Simulation summary

magnesium orthogermanate [Imma], P = 16 GPa; SCAN0; calculated band gap 6.4 eV; vs experiment: Mg2GeO4 (spinel, Fd-3m): optical gap 5.1 eV (film, spectroscopic ellipsometry)
CaPdAlSi2 [I-4m2], (100)-plane biaxial strain: +3.6%, cell clamped out of plane; DFT-LDA; calculated band gap 0.0 eV